Calculated properties

## monoclinic Cs2RbCa2VMo2O12 (C2/c)
r2SCAN meta-GGA results
bulk modulus B: 46 GPa